Calculations on the reaction Ru(cymene)(chd)* → Ru(cyclo[CH2CHCHCHCHCH])(cymene)* + H* on Ru(10-15) precovered with 0.6 cymene per nm² (1.69 nm² cell, chd: 1,3-cyclohexadiene, cymene: p-cymene) with r2SCAN+rVV10//rev-vdW-DF2 (remark: the same calculation in rev-vdW-DF2 missed its lab check on clean surfaces' barriers; the barrier may be far too high, as the path may not begin at the reactant's lowest pose; the layer rearranges into a higher form than its reference, and a lower one may exist; the search may have missed a lower arrangement of the layer) yield an apparent activation energy relative to the gas-phase reactant of -5.26 eV and a transition-state energy relative to that on the clean surface, both referenced to the gas phase of 1.09 eV.

Calculations on the reaction Ir(Me-amd)(CO)2* → Ir(CH3NC(CH3)NCH2)(CO)2* + H* on Ir(111) precovered with 5.6 CO per nm² (1.61 nm² cell, Me-amd: N,N'-dimethylacetamidinate) with rev-vdW-DF2 (remark: this method missed its lab check on clean surfaces' barriers; any barrier to entering the layer is left out) yield an apparent activation energy relative to the gas-phase reactant of -1.69 eV.

Calculations on MoOF4* dissociation to MoF4* + O* on O/Mo(110) with an initial coverage of 10.7 O atoms/nm² (periodic surface cell of 1.12 square nanometres) with rev-vdW-DF2 (remark: this method missed its lab check on clean surfaces' barriers; the layer has a lower arrangement that the search missed; the layer rearranges into a higher form than its reference, and a lower one may exist) yield an apparent activation energy relative to the gas-phase reactant of -0.78 eV and a transition-state energy relative to that on the clean surface, both referenced to the gas phase of 2.69 eV.

Calculations on the reaction chd* → cyclo[CH2CHCHCHCHCH]* + H* on Rh(111) precovered with 1.9 acac per nm² (1.57 nm² cell, acac: acetylacetonate, chd: 1,3-cyclohexadiene) with optB88-vdW//rev-vdW-DF2 (remark: the same calculation in rev-vdW-DF2 missed its lab check on clean surfaces' barriers; any barrier to entering the layer is left out) yield an apparent activation energy relative to the gas-phase reactant of -1.68 eV.

With rev-vdW-DF2, we obtain for SiH3Cl* → SiH3* + Cl* on F-precovered, Si-terminated NbSi2(10-12) (16.3 F/nm²) (periodic surface cell of 1.53 square nanometres) (remark: this method missed its lab check on clean surfaces' barriers; the layer has a lower arrangement that the search missed; the barrier may be too high, as the path starts above the reactants' lowest state; the saddle has no imaginary mode on a rigid slab; the surface itself rearranges; the layer rearranges into a higher form than its reference, and a lower one may exist; may include a further rebuilding of the surface) an apparent activation energy relative to the gas-phase reactant of 3.14 eV.